Pt2IrMn (space group P4/mmm), neutral point defect Mn_Ir, 32-site supercell
functional: r2SCAN+rVV10
D(E) averaged from about 0.4 eV below to about 0.4 eV above EF: 0.731 states/eV per atom
spin polarisation near the Fermi level: 3.06 %
max. atomic spin moment ms: 4.059 μ_B